Computed values

ZnSrBaAs2 in Cmc2_1 by r2SCAN+SOC (remark: The undoped crystal's own electrons and holes change the coefficient by 10 μV/K or more up to 10¹⁸ per cm³ at 900 K, and the second set's often at heavier doping and lower temperature too. Those values hang on the gap, and on giving electrons and holes the same relaxation time. r2SCAN usually makes a gap too narrow. HSE06 gives these bands a gap of 1.08 eV) → intrinsic conductivity per unit relaxation time (σ/τ) at T = 600 K 0.0013 ×10¹⁸ per Ω m s, intrinsic conductivity per unit relaxation time (σ/τ) at T = 900 K 0.037 ×10¹⁸ per Ω m s
Sr3Ba3Sb2N2 in P6_3/mmc by r2SCAN+SOC (remark: The undoped crystal's own electrons and holes change the coefficient by 10 μV/K or more up to 10¹⁸ per cm³ at 900 K, and the second set's often at heavier doping and lower temperature too. Those values hang on the gap, and on giving electrons and holes the same relaxation time. r2SCAN usually makes a gap too narrow. HSE06 gives these bands a gap of 1.25 eV) → intrinsic conductivity per unit relaxation time (σ/τ) at T = 600 K 0.00041 ×10¹⁸ per Ω m s, intrinsic conductivity per unit relaxation time (σ/τ) at T = 900 K 0.016 ×10¹⁸ per Ω m s